Simulation summary

- cubic niobium-tin, +0.8% [001] uniaxial strain: r2SCAN density of states within about 0.2 eV of the Fermi level 1.301 states/eV per atom, energy relative to the unstrained cell -0.801 meV/atom, uniaxial stress, positive in tension 0.053 GPa
- Zr3RhIn3Ge2 (P-62m): HSE06 density of states within about 0.2 eV of the Fermi level 0.583 states/eV per atom
- SnPd2Au (P3m1), at the lattice parameters of AuAg2Sn: LDA density of states within about 0.2 eV of the Fermi level 0.658 states/eV per atom, mean Fermi velocity 4.332 10⁵ m/s
- IrMo2Si3 (P4/mmm): BLYP density of states within about 0.2 eV of the Fermi level 0.617 states/eV per atom